NaPbF₃ (R3c)
functional: r²SCAN
density: 6.04 g/cm^3
energy above the convex hull of competing phases: 19 meV per atom
cohesive energy of the solid: 4.00 eV/atom

SrCa₂TeO₆ (Pc)
functional: r²SCAN
density: 4.82 g/cm^3
energy above the convex hull of competing phases: 11 meV per atom
cohesive energy of the solid: 5.14 eV/atom

Fe₃Se₅S (P2/m)
functional: r²SCAN
density: 6.86 g/cm^3
cohesive energy of the solid: 3.60 eV/atom

CsZnAlSe₃ (P222₁)
functional: r²SCAN
density: 4.65 g/cm^3
energy above the convex hull of competing phases: 102 meV per atom
cohesive energy of the solid: 3.34 eV/atom